Simulation summary

film of Fddd BaAu₂P₄ (011) on P4₂/m La₂Pd₂O₅ (100); r²SCAN+rVV10; ideal work of separation 1.32 J/m²; minimum distance across the interface d_min 1.61 Å; interfacial dipole shift 1.63 eV